Computed values

| crystal | system | method | remark | result |
|---|---|---|---|---|
| α-quartz SiO2(0001) with 9.7 geminal silanols per nm² | C atom (in C12H33N4Zr; bonded to 3 H and C; C-C 1.51 Å) of reacted Zr(NEtMe)4 (turned into C12H33N4Zr (with H from the slab, on O)), coverage 0.70 per nm² | r2SCAN on r2SCAN+rVV10 geometries | other products may be lower | Bader charge of C (ground state) 0.03 e; Bader charge of C (with the core hole, counting its charge) -1.11 e; adsorbate's gain of Bader electrons with the core hole (which overstates the charge transfer) 0.06 |
| clean Ru(0001) | C atom (bonded to 3 H and Pt) of intact adsorbed Pt(MeCp)Me3, coverage = 0.99/nm2 | r2SCAN on r2SCAN+rVV10 geometries | partly dissociated, with a bond stretched by over 18%; at best metastable, as a reacted form is lower | Bader charge of C (ground state) -0.07 e |
| bare Si(100) p(2×2) surface with tilted dimers | C atom (in C3H10NSi; bonded to 3 H and Si; one of 3 alike) of reacted SiMe3(NHSiMe3) (split into C3H9Si (on Si) and C3H10NSi (on Si)), coverage = 0.85/nm2 | r2SCAN on r2SCAN+rVV10 geometries | other products may be lower | Bader charge of C (ground state) -0.64 e; Bader charge of C (with the core hole, counting its charge) -1.38 e; adsorbate's gain of Bader electrons with the core hole (which overstates the charge transfer) 0.27; range of the initial-state C 1s shifts over the like atoms (highest less lowest) 0.12 eV |
| clean Mo(110) | C atom (in C4H12NSi; bonded to 3 H and Si; C-Si 1.91 Å) of reacted SiMe3(NMe2) (split into C4H12NSi (on Mo) and CH3 (on Mo)), coverage = 0.89/nm2 | r2SCAN on r2SCAN+rVV10 geometries | other products may be lower | Bader charge of C (ground state) -0.74 e; Bader charge of C (with the core hole, counting its charge) -1.39 e; adsorbate's gain of Bader electrons with the core hole (which overstates the charge transfer) 0.64 |
| hydroxylated m-HfO$_{2}$($\bar{1}$11) with terminal and bridging OH coverages of 2.3 and 2.3 nm⁻² | C atom (bonded to 3 H and N; one of 2 alike) of intact adsorbed HNMe2, coverage = 0.76/nm2 | r2SCAN on r2SCAN+rVV10 geometries | - | Bader charge of C (ground state) 0.35 e; Bader charge of C (with the core hole, counting its charge) -0.78 e; adsorbate's gain of Bader electrons with the core hole (which overstates the charge transfer) 0.12; range of the initial-state C 1s shifts over the like atoms (highest less lowest) 0.25 eV |
| amorphous Al$_{2}$O$_{3}$ with a surface OH density of 7.2 nm⁻² | C atom (in C12H31N4W; bonded to 3 H and C; one of 6 alike) of reacted W(NtBu)2(NMe2)2 (turned into C12H31N4W (with H from the slab, on O)), coverage = 0.45/nm2 | r2SCAN on r2SCAN+rVV10 geometries | one small patch, and a learned potential made the glass; the surface is metastable, as it has a lower form; other products may be lower | Bader charge of C (ground state) -0.03 e; Bader charge of C (with the core hole, counting its charge) -1.07 e; adsorbate's gain of Bader electrons with the core hole (which overstates the charge transfer) 0.07; range of the initial-state C 1s shifts over the like atoms (highest less lowest) 0.32 eV |